Calculated properties

crystal & space group & system & method & remark & result \\
\hline
As2Se3 & C2/m & F on Se's site, on the 4i site with 3 As neighbours at a mean 2.64 Å & HSE06 & - & nearest-neighbour distance d_NN of F (neighbour: As), charge +1 1.79 Å; F displacement from the ideal lattice site, charge state +1 0.87 Å; nearest-neighbour distance d_NN of F (neighbour: As), charge -1 1.80 Å; F displacement from the ideal lattice site, charge state -1 1.01 Å \\
a-SiO2 (4.1 OH/nm²) & - & Si atom (in Cl3Si; bonded to 3 Cl, and to O of the surface) of the adsorbed product of the step O-H* + Si(nPr)Cl3 → O-SiCl3* + C3H8, at a coverage of 0.69/nm² & r2SCAN ΔSCF on r2SCAN+rVV10 geometries & not checked against measurements; one small patch, and a learned potential made the glass; the surface is metastable, as it has a lower form; the product may have lower forms & core-level Si 2p3/2 binding-energy shift (relative to Si bonded to C and 3 Cl in gaseous Si(nPr)Cl3) 0.70 eV; initial-state part of the Si 2p3/2 shift (relative to Si bonded to C and 3 Cl in gaseous Si(nPr)Cl3) 1.12 eV; final-state (screening) part of the Si 2p3/2 shift (relative to Si bonded to C and 3 Cl in gaseous Si(nPr)Cl3) -0.42 eV \\
β-Ga2O3 & C2/m, monoclinic & Va(Ga), charge +2, spin 3/2, on the Ga site with 4 O at a mean 1.84 Å, about C1 symmetry, nucleus: Ga with 6 O at 1.92 to 2.09 Å, 2.0 Å from the atom with the most spin & DD-PBE0 on HSE06 geometries & a lower, rearranged state exists; the state is in doubt; the ground state is unsure & C_Q(⁶⁹Ga) 12.3 MHz; Voronoi atomic spin population ρ -0.007 electrons \\
alpha-As2Te3 & C2/m & Y on As's site, on the 4i site with 3 Te neighbours at a mean 2.67 Å & HSE06 & - & nearest-neighbour distance d_NN of Y (neighbour: Te), charge 0 3.01 Å; Y displacement from the ideal lattice site, charge state 0 0.84 Å \\
beta-Si3N4 & P6_3/m, hexagonal & Ti(i), charge +2, spin 1, about S6 symmetry, nucleus: Si with 4 N at 1.72 to 1.78 Å, 3.47 Å from the atom with the most spin, mean of 6 alike & HSE06 & the isotropic part lacks core polarization & ²⁹Si Fermi contact term -4.70 MHz; anisotropic HF interaction constant b for ²⁹Si (defined by A∥ = a + 2b) -0.47 MHz \\
pristine Pt(111) & - & ordered monolayer of the thiol C6H6S (R-SH → RS* + ½ H2, R = phenyl), packing density 5 molecules/nm², 2 per supercell & rev-vdW-DF2 & this kind of calculation missed its lab check; such tilts were far too large & average angle between the molecular tails and the surface normal 31 degrees \\
a-HfO2 (6.7 OH/nm²) & - & reaction toluidine → toluidine* (which only swaps a proton with the surface; toluidine = p-toluidine), in-plane cell area 1.19 nm², pressure of the gas 10 Pa & transition-state theory on HSE06-D3(BJ)//r2SCAN+rVV10 & r2SCAN+rVV10 missed its lab check on sticking probabilities; one patch of a glass that a learned potential made; other bonds change too; the product can fall back, so it assumes a further step that takes 1 s; the step only swaps a proton, and leaves the molecule whole & log₁₀ of the net reaction rate per surface site (s⁻¹) at 150 °C, side reactions ignored -0.8; log₁₀ of the net reaction rate per surface site (s⁻¹) at 250 °C, side reactions ignored -0.1; log₁₀ of the net reaction rate per surface site (s⁻¹) at 350 °C, side reactions ignored -1.8; log₁₀ of the net reaction rate per surface site (s⁻¹) at 450 °C, side reactions ignored -3.5 \\
an In dangling bond (backed by two As and one O) near the interface of HfO2 on In-terminated InAs(001) & - & 0.3 Å into the InAs from interface 1, the upper cation-terminated (001) face of InAs against HfO2, total charge 0, reaction: In• + HF → In-F + H & HISS & one path at one site in one model; the released atom ends up bonded, not free; not checked against measurements & energy of the transition state with respect to the neutral dangling bond plus free HF 0.46 eV; energy of the reaction-path end point relative to the neutral dangling bond and HF at infinite separation -0.48 eV; total-energy change from separated reactants to separated products 0.86 eV \\
amorphous mixed oxide of indium, gallium and zinc in the atomic proportions 10:1:1 & - & O atom (bonded to 4 In; 3.21 Å from the defect) at an O vacancy (charge 0; the missing O was bonded to 3 In; nearest metals In at 1.9 Å, In at 2.0 Å, In at 2.3 Å, In at 3.5 Å and In at 3.8 Å) & r²SCAN & not checked against measurements; a learned potential made the glass; it may ionize in a larger cell; with the core hole its sign may differ & initial-state ΔBE(O 1s) vs. the O mean in the defect-free film 0.20 eV; ΔE_B(O 1s, initial state) with respect to the same site in the defect-free cell 0.07 eV \\
clean (100)-oriented TiN surface & - & bis(tert-butylimido)bis(dimethylamido)molybdenum adsorbed on a full inhibitor layer of acetylacetone (enol) (bound by Hacac → C5H7O2* + ½ H2; 3.4 per nm²), in-plane cell area 1.78 nm², pressure of the gas 10 Pa & transition-state theory on optB88-vdW//r2SCAN+rVV10 & not checked against measurements; its electronic state is in doubt; with estimated vibrations & lg θ_eq for molecular adsorption at 250 °C, with no reactions considered -6.6 \\
bulk solid W(C2H4)2(CO)4 & - & molecular crystal, space group Aea2, 2 formula units per primitive cell & rev-vdW-DF2 & this method missed its lab check on differences between like compounds & zero-point energy contribution to the sublimation enthalpy -3.7 kJ mol⁻¹ \\
isolated neutral Al–Ni atom pair & - & lowest electronic state found, head-on collision, vs. center-of-mass energy & scalar-relativistic ωB97M-V & not checked against measurements & minimum internuclear distance at a collision energy of 1000 eV 0.4468 Å; minimum internuclear distance at a collision energy of 3000 eV 0.296 Å \\
isolated neutral He–Sn atom pair & - & state: lowest found, energy reference: free atoms & scalar-relativistic PBE0 & not checked against measurements & interaction energy ΔE_int at 2.4 Å 0.074 eV; interaction energy ΔE_int at 2.6 Å 0.024 eV \\
Si(100) 2×1 with both atoms of every dimer bearing one H & - & etch step (*Si)2Si(OH)2 + HF(g) → (*Si)SiF(OH)2 + *SiH (HF breaking the Si-Si back bond; once the site has reacted with 1 H2O), 1.18 nm² surface cell & rev-vdW-DF2//r2SCAN+rVV10 & r2SCAN+rVV10 missed its lab check on barriers & ΔE‡ relative to the adsorbed state 1.43 eV; energy of the transition state relative to the isolated reactants 1.03 eV; reverse barrier 2.17 eV \\
wurtzite AlN with Hf on 6.25% of the cation sites and compensating vacancies on 2.08% of the cation sites & - & (0001) film at 0% biaxial strain, one quasi-random Al44Hf3N48 cell & r2SCAN+rVV10 & - & average Born effective charge of Al perpendicular to the c axis 2.56 e; mean Z*_33 of Al (3 ∥ c) 2.71 e; average Born effective charge of Hf perpendicular to the c axis 3.49 e; mean Z*_33 of Hf (3 ∥ c) 4.00 e; average Born effective charge of N perpendicular to the c axis -2.56 e; mean Z*_33 of N (3 ∥ c) -2.73 e \\
wurtzite Al0.75Sc0.25N containing 8.33 at.% gallium relative to total cations & - & zero external stress, random alloy modelled by one Al32Sc12Ga4N48 SQS & r2SCAN+rVV10 & - & static dielectric constant in the c-plane, strain-clamped 9.20; c-axis static dielectric constant, strain-clamped 11.97 \\
HfRhSi & Pnma, orthorhombic & after r2SCAN structural relaxation, unit cell with b < a < c & PBEsol + Boltzmann transport with a constant mean free path & the same calculation in r2SCAN missed its lab check; a component's sign depends on the scattering that is assumed & 295 K ordinary Hall coeff. (low field, B along a, − for electrons, + for holes) -0.705 ×10⁻¹⁰ m³/C; ordinary Hall coefficient for B ∥ b and ω_cτ ≪ 1 at 295 K (R_H < 0 for electrons) 2.28 ×10⁻¹⁰ m³/C; low-field ordinary Hall coefficient R_H at 295 K for B ∥ c 0.866 ×10⁻¹⁰ m³/C; ordinary R_H at 295 K (low-field limit, directional average, negative if electron-like) 0.814 ×10⁻¹⁰ m³/C \\
bare W(110) surface & - & reaction Mo(C6H6)2 → Mo(C6H6)* + C6H6* at a full inhibitor layer of butanethiol (bound by BuSH → C4H9* + S* + ½ H2; 2.7 per nm²), in-plane cell area 1.48 nm², pressure of the gas 10 Pa & transition-state theory on optB88-vdW//r2SCAN+rVV10 & not checked against measurements; from a constrained structure, not a true saddle; the inhibitors move aside, over an unknown barrier; with estimated vibrations & base-10 logarithm of the unimolecular rate constant from the adsorbed state in s⁻¹ at 250 °C -6.9 \\
La2IrIn8 & P4/mmm & r2SCAN structure & LAK + Boltzmann transport with a constant mean free path & the same calculation in r2SCAN missed its lab check; so anisotropic that a polycrystal's value can lie far from the mean & apparent carrier concentration from the magnitude of the mean Hall coefficient at 295 K 1.44 ×10²² cm⁻³; Hall mobility per nm of mean free path at 295 K 2.40 cm2/V·s \\
antiparallel PtSe2 bilayer at the midpoint of the sliding path from AbC AcB to AbC BaC & - & out-of-plane pressure of 1 GPa, stacking labeled bottom to top, anions in uppercase & rev-vdW-DF2 & not checked against measurements; sensitive to the choice of valence shells & relative stacking energy (enthalpy) with AbC AcB set to zero 41.06 meV per unit cell; spacing of the atomic planes bounding the van der Waals gap 2.819 Å \\
reaction Ta(CH3)3Cl2* + Al(CH3)2* → Ta(CH3)3Cl* + Al(CH3)2Cl* on the Al-terminated Al3Ta(110) surface & - & - & harmonic transition-state theory on r2SCAN+rVV10//rev-vdW-DF2 & the same calculation in rev-vdW-DF2 missed its lab check on barriers; only an estimate, as no saddle converged & log₁₀(k_−1/s⁻¹), reverse step, per site with θ = 1 for each reacting adsorbate, T = 300 °C -7.4 \\
reaction Mo(N(CH3)2)4* → Mo(CH3NCH2)(N(CH3)2)3* + H* on Si-terminated hexagonal MoSi2(10-11) & - & - & optB88-vdW//rev-vdW-DF2 & the same calculation in rev-vdW-DF2 missed its lab check; the barrier may be too low, as DFT didn't follow the whole path & E_a from the adsorbed reactant 0.97 eV; transition-state energy referenced to the vapor-phase reactant -1.52 eV \\
H_i point defect near the interface of a-Al2O3 on a-In3GaZn2O8 & - & depth of 0.2 Å in amorphous Al2O3 from interface 2, 1 O neighbor(s) in charge state +1, 1 Ga neighbor(s) in charge state -1 & r²SCAN & one site in one model; one charge is only metastable; the same calculation in HSE06 missed its lab check & (+1/-1) charge transition level above the a-In3GaZn2O8 VBM 2.68 eV \\
GeSi3 & P-4m2, tetragonal & W(i), alloy with ordered site occupancies & r2SCAN with HSE06 band edges & a lower state may be missing; a further charge may be stable; this method missed its lab check & only stable charge state 0.00 e \\